r2SCAN+rVV10 gives a single Ti adatom on one-layer WS$_2$ (remark: this method missed its lab check on barriers; the adatom is metastable, as it's lower once it enters or rearranges the surface; it may sink or react before it hops) an activation energy for adatom hopping along the easiest direction of 0.414 eV.

RPBE gives Zr/W(110) (single adatom) (remark: the same calculation in r2SCAN+rVV10 missed its lab check on barriers) an activation energy for adatom hopping along the easiest direction of 0.423 eV.

RPBE predicts that a single W adatom on Ta(110) with Zr in a quarter of its top layer (remark: not checked against measurements; the added element's arrangement is assumed) has an activation energy for adatom hopping along the easiest direction of 1.554 eV and an exchange diffusion barrier with a surface atom of 2.233 eV.